Computed values

When Y6ScInN8 in P2/m (+1.6% uniaxial strain along [100]) is calculated with hybrid DFT (HSE06), the calculated smallest direct gap is 1.466 eV.
When tetragonal MgSn5O6 in P4mm (ε_biax = -1% in the (001) plane) is calculated with DFT (LDA), the calculated smallest direct gap is 1.411 eV.